DFT results

2H-tungsten disulphide, silicon dopant on a tungsten site
functional: HSE06
maximum stable charge state: 0.00 e
q$_{min}$ (lowest stable charge state): -2 e

W in place of one Si atom 4.4 Å below the Si-terminated tetragonal MoSi2(112) surface
functional: rev-vdW-DF2
remark: this method missed its lab check on pure metals
E$_{sub}$ (W replacing Si, solid W and Si as references): 2.47 eV

gaseous SiHCl2, name: dichlorosilyl radical
functional: B2GP-PLYP-D3(BJ)//ωB97X-D3(BJ)
adiabatic IP: 7.76 eV
adiabatic electron affinity EA_ad: 2.25 eV

non-crystalline SiO$_{2}$ with 4.1 surface OH groups per square nanometer, reaction C2H2N3* + H2O → triazole + OH* at a full inhibitor layer of 1,2,4-triazole (bound by triazole + OH* → C2H2N3* + H2O; 3.4 per nm²), simulation cell cross-section 1.45 nm²
functional: r²SCAN+rVV10
remark: one patch of a glass that a learned potential made; the slab has a lower form
d_O-Si (new bond, product state): 1.62 Å

amorphous In-Zn oxide (In:Zn = 5:1), In atom (bonded to 6 O; 2.57 Å from the defect) at an O vacancy holding two H (charge +2; as one H on metal and a hydroxyl; the missing O was bonded to 4 In and 1 Zn; nearest metals Zn at 2.0 Å, In at 2.3 Å, In at 2.6 Å, In at 2.7 Å and In at 2.8 Å)
functional: LAK on r²SCAN geometries
remark: such values missed their lab check, which had only other elements; a learned potential made the glass; the sign means little, as η is near 1
indium-115 quadrupolar coupling C_Q: 160 MHz

SiCl$_{2}$/Ru(0001)
functional: r²SCAN+rVV10//rev-vdW-DF2
remark: the same calculation in rev-vdW-DF2 missed its lab check
adsorption energy, with more negative values meaning stronger binding: -3.90 eV
ΔE$_{form}$ with HCl, SiH$_{4}$ and H$_{2}$ gases as the energy reference: -3.82 eV

amorphous InGaZnO4 (cooled at 3 K/ps), O atom (bonded to 2 In and 2 Zn; 3.68 Å from the defect) at an O vacancy holding two H (charge 0; as two H on metals; the missing O was bonded to 2 In and 1 Ga; nearest metals Ga at 1.9 Å, In at 2.0 Å, In at 2.5 Å, Zn at 3.1 Å and Ga at 3.4 Å)
functional: r²SCAN
remark: not checked against measurements; a learned potential made the glass; with the core hole its sign may differ
initial-state contribution to the O 1s binding energy shift from the average over O atoms in the defect-free film: -0.09 eV
initial-state chemical shift of the O 1s XPS binding energy from the same atom's defect-free value: 0.10 eV

adsorbed TiBr$_{4}$ on bare Ir(111), molecularly adsorbed at 0.98 per nm²
functional: rev-vdW-DF2
remark: the same calculation in r2SCAN+rVV10 missed its lab check
E$_{ad}$ (negative values indicate attraction to the surface): -2.39 eV

complex of one oxygen vacancy and added NH near the boundary between an amorphous SiO$_{2}$ film and the underlying amorphous InGaZnO$_{4}$ (atomistic model 2), 3.2 angstroms inside the InGaZnO$_{4}$ (amorphous) from interface 1
functional: HSE06
remark: one site in one model; the passivant doesn't stay bonded at the defect; includes a wider rearrangement of the stack; not checked against measurements
binding energy of NH at the defect relative to a free NH radical (positive if bound), same charge +1 before and after: 4.07 eV

adsorbed Sn atom (Sn_ad) on free-standing monolayer 1T-SnS$_{2}$
functional: HSE06
remark: depends on the cell's size; not checked against measurements
formation energy in the 0 charge state from α-Sn: 0.99 eV
formation energy of the neutral defect under Sn-rich conditions: 0.99 eV
formation energy of the neutral defect under S-rich conditions: 2.34 eV

MgGa$_{2}$ (space group P6$_{3}$/mmc), r2SCAN-optimized geometry
functional: LAK + Boltzmann transport with a constant mean free path
remark: not checked against measurements
three-axis-averaged transverse orbital Δρ/ρ(0) at Bℓ = 100 T nm (ℓ the mean free path): 2.0 %
three-axis-averaged transverse orbital Δρ/ρ(0) at Bℓ = 1000 T nm (ℓ the mean free path): 57 %
ordinary (orbital) longitudinal magnetoresistance averaged over three axes at a field–mean-free-path product of 100 T nm: 0.61 %
ordinary (orbital) longitudinal magnetoresistance averaged over three axes at a field–mean-free-path product of 1000 T nm: 11 %

H-passivated Si(110), reaction SiCl4(g) + H* → SiCl3* + HCl(g) (exchange with a surface group; the two bonds swap partners) at a surface Si atom, periodic surface cell, 1.25 nm²
functional: transition-state theory on HSE06-D3(BJ)//r²SCAN+rVV10
remark: not checked against measurements; another reaction may be faster
log₁₀ of the first-order rate constant for reaction from the adsorbed state, in s⁻¹, at 800 °C: 0.4
log₁₀ of the first-order rate constant for reaction from the adsorbed state, in s⁻¹, at 1000 °C: 2.4

amorphous indium gallium zinc oxide with an atomic ratio of In:Ga:Zn = 1:2:1, O atom (neighbours Zn at 1.87 Å (which has 3 O), Ga at 1.88 Å (5 O), Zn at 2.09 Å (4 O), In at 2.36 Å (6 O); 2.41 Å from the defect) at an O vacancy (charge +2; the missing O was bonded to 1 Ga and 3 Zn; nearest metals Zn at 2.2 Å, Zn at 2.4 Å, Ga at 2.7 Å, Zn at 2.9 Å and In at 3.5 Å)
functional: LAK ΔSCF on r²SCAN geometries
remark: not checked against measurements; a learned potential made the glass; without the cell's charged background, about 0.2 eV higher per unit of positive charge
O 1s core-level binding energy shift relative to the O average in the defect-free film: -0.15 eV

gaseous SiPhCl3, name: trichloro(phenyl)silane
functional: PBE0-D3(BJ)//ωB97X-D3(BJ)
remark: not checked against measurements
vertical ionization potential: 9.50 eV
adiabatic IP: 9.21 eV
adiabatic electron affinity EA_ad: 0.47 eV
vertical detachment energy of the anion: 2.58 eV

a free-standing (110) film of 8 cation layers cut from monoclinic (P21/c) ZrO2, with 2 H2O taken up on each face per 39 Å² cell
functional: one-shot HSE06 on r²SCAN+rVV10 orbitals and geometries
remark: this method missed its lab check; sensitive to the arrangement of H; the k-mesh can miss a band edge
IP (bulk VBM, average of both sides): 6.58 eV

the gas-phase dissociation VO2 → VO + O
functional: r²SCAN-D4//ωB97X-D3(BJ)
remark: not checked against measurements
dissociation energy at 0 K: 5.80 eV

amorphous indium gallium zinc oxide with an atomic ratio of In:Ga:Zn = 1:3:2, O atom (bonded to 1 In, 1 Ga and 1 Zn; 1.78 Å from the defect) at interstitial H (charge -1; as a hydroxyl; nearest metals Ga at 2.4 Å, In at 2.7 Å, In at 2.8 Å, Ga at 3.1 Å and Zn at 3.4 Å)
functional: r²SCAN
remark: such values missed their lab check; a learned potential made the glass; metals trap two of the electrons, and in HSE06 such forms are almost never as stable as charge +1; the sign means little, as η is near 1
NQCC C_Q for ¹⁷O: 3.02 MHz
electric field gradient asymmetry parameter: 0.98

amorphous indium gallium zinc oxide with an atomic ratio of In:Ga:Zn = 5:1:3, O atom (bonded to 2 In, 1 Ga and 1 Zn; 2.78 Å from the defect) at interstitial H (charge -1; as H on metal; nearest metals In at 1.9 Å, In at 2.1 Å, Ga at 2.2 Å, Zn at 3.0 Å and Zn at 3.1 Å)
functional: r²SCAN
remark: not checked against measurements; a learned potential made the glass; usually not the lowest form at this charge; without the cell's charged background, about 0.2 eV higher per unit of positive charge; with the core hole its sign may differ
initial-state contribution to the O 1s binding energy shift from the average over O atoms in the defect-free film: 0.37 eV
initial-state chemical shift of the O 1s XPS binding energy from the same atom's defect-free value: -0.35 eV

Cl substituting for Al at the metastable form of the coincidence interface of IrAl(110) with O-terminated α-quartz SiO2(0001), one solute atom per 1.27 nm², matched at 10:6 surface cells, rotated by 0°, SiO2 strained by 1.4% and -0.6%
functional: PBEsol
remark: not checked against measurements; an idealized interface, with no sites tried inside the SiO2; the partner has distorted; the clean interface may be only metastable; the solute relaxes over 1 Å off that site
E$_{seg}$ at the most stable segregation site, relative to a substitutional site in bulk IrAl (negative if bound): -3.33 eV

loss of C$_{2}$F$_{5}$ from C$_{6}$F$_{12}$O to give (CF$_{3}$)$_{2}$CFCO in the gas phase, parent molecule: perfluoro(2-methyl-3-pentanone)
functional: B2GP-PLYP-D3(BJ)//ωB97X-D3(BJ)
remark: not checked against measurements
dissociation energy at 0 K: 3.17 eV

MgO (space group Fm-3m), Cd on Mg's site, in its lowest form at each charge
functional: HSE06
remark: not checked against measurements
(+/0) level relative to the valence band maximum: 0.30 eV
∂(ε(+1/0) − E$_{VBM}$)/∂P: 3 meV/GPa
d[E$_{C}$ − ε(+1/0)]/dP: 62 meV/GPa

the gas-phase dissociation BH(NH2) → B(NH2) + H
functional: r²SCAN-D4//ωB97X-D3(BJ)
remark: not checked against measurements
dissociation energy at 0 K: 3.28 eV

aqueous cleavage of the Sn-O bond of Sn(OH)3-OGa(OH)2(H2O) (a cluster model of an oxide of In, Ga, Zn or Sn, such as IGZO or ITO) by HF2⁻, extra explicit waters: 3, etchant: 1 M, path: new group binds to the metal first
functional: ωB97M-V/C-PCM//B3LYP-D4
remark: this method missed its lab check; the metal has fewer neighbors than in many solids, so may react far more easily than its film; the metal may hold too few waters; ωB97M-V's barriers on metals are below measured ones; forms with a further bridge, which can be much lower, were left out
free energy of activation ΔG$_{act}$ (25 °C, max. rise from reactants or any prior minimum): 51.7 kJ mol⁻¹
log10 of the pseudo-first-order Eyring rate constant per bond in s⁻¹ at 25 °C and 1 mol/L etchant: 3.7

S substitution for Co at the Σ11 (113)[1$\bar{1}$0] symmetric tilt GB in fluorite CoSi$_{2}$, 0.94 nm² per solute atom
functional: r²SCAN
remark: not checked against measurements; the solute relaxes over 1 Å off that site
E$_{seg}$ at the most stable segregation site, relative to a substitutional site in bulk CoSi$_{2}$ (negative if bound): -0.87 eV

bare W(110), reaction LaCp3 → C15H14La* + H* (by C-H scission; LaCp3 = tris(cyclopentadienyl)lanthanum), 1.13 nm² cell
functional: r²SCAN+rVV10
remark: this method missed its lab check on barriers; crowded by its periodic images; the adsorbed molecule has a nearly broken bond
reaction barrier from the adsorbed state: 0.17 eV

alpha-quartz germanium oxide, hydrogen-hydrogen pair (H$_\text{i}$–H$_\text{i}$), global-minimum configuration found for each charge state
functional: HSE06
remark: not checked against measurements
relaxation volume in charge state 0: 15.4 Å3
slope of the defect formation energy versus biaxial strain in the (001) plane (tensile positive) for charge state 0: -62 meV/%
strain derivative of the defect formation energy for uniaxial stress along [100] (tensile strain positive), charge state 0, minimum over defect orientations: -26 meV/%
strain derivative of the defect formation energy for uniaxial stress along [100] (tensile strain positive), charge state 0, maximum over defect orientations: -17 meV/%

germanium-I, nitrogen-sulfur pair (N$_\text{Ge}$–S$_\text{Ge}$), at the measured lattice, charge +1, atom: S with 3 Ge at 2.40 Å, part of the defect
functional: PBEsol ΔSCF on r²SCAN geometries
remark: such values missed their lab check, which had only other elements; one k-point can split like atoms by about 0.3 eV; less sure, as charge may have moved towards the hole
ΔE$_{B}$(S 2p) relative to S_Ge (q = 0): 0.36 eV

interstitial O in amorphous In-Ga oxide (In:Ga = 1:5), at a site where it rests at charge 0 as a peroxide ion, with O bonded to Ga at 1.93 Å, Ga at 2.01 Å, and O bonded to Ga at 1.94 Å, Ga at 2.18 Å
functional: HISS
remark: a learned potential made the glass; not checked against measurements, and a related check on crystals missed; one site in one model
(0/2−) level's depth below the conduction band minimum: 1.84 eV
(0/2−) level relative to the valence band maximum: 2.38 eV

aqueous [MnCl(OH)(H$_{2}$O)$_{4}$] complex, octahedral sextet, five unpaired electrons
functional: B3LYP-D4/C-PCM with 12 explicit outer waters
mean distance from manganese to the coordinated chlorine atoms: 2.541 Å
mean Mn–OH bond distance: 2.132 Å
d$_{avg}$(Mn–OH₂): 2.275 Å
number of H-bonds donated to outer-shell waters: 8
number of hydrogen bonds accepted from outer-sphere water molecules: 5

w-Al$_{0.75}$Sc$_{0.25}$N with 6.25% O on the anion sublattice and 2.08% compensating vacancies on the cation sublattice, (0001) film, -2% biaxial strain, one Al$_{35}$Sc$_{12}$N$_{45}$O$_{3}$ SQS
functional: LDA
remark: the same calculation in r2SCAN+rVV10 missed its lab check
high-frequency dielectric constant perpendicular to the c axis: 4.99
extraordinary component of the high-frequency dielectric tensor, E ∥ c: 5.17

CHCCCHCHC adsorbed on Al/Ir-terminated IrAl(110)
functional: optB88-vdW//rev-vdW-DF2
remark: the same calculation in rev-vdW-DF2 missed its lab check
formation energy relative to CH$_{4}$(g) and H$_{2}$(g): 8.08 eV

vacuum-separated HfO$_{2}$ (111) slab containing 5 cation layers and constructed from the monoclinic structure (space group P21/c), uncapped, biaxial strain: +3%
functional: one-shot HSE06 on r²SCAN+rVV10 orbitals and geometries
remark: not checked against measurements; the k-mesh can miss a band edge
ionization energy averaged over both surfaces: 7.82 eV
E$_{vac}$ − E$_{CBM}$ averaged over both faces: 2.07 eV
theoretical energy band gap (counting any surface states): 5.8 eV